DFT results

With hybrid DFT (HSE06), we obtain for a (100)-oriented RuCs4O4 surface in I4/m (12.8 Å film) (remark: not the ground state) a surface energy of 0.29 J/m².

With vdW-DF-C09, we obtain for a (100)-oriented TaAsTe surface in Immm (5.4 Å film) (remark: doubtful: it includes the strain energy of another functional's geometry) a surface energy of 1.37 J/m².